Crystal  Symmetry  System  Method  Remark  Strain energy [meV atom⁻¹]
WTa4C5  #87  +4.5% axial strain in the [001] direction  PBE  doubtful  34.79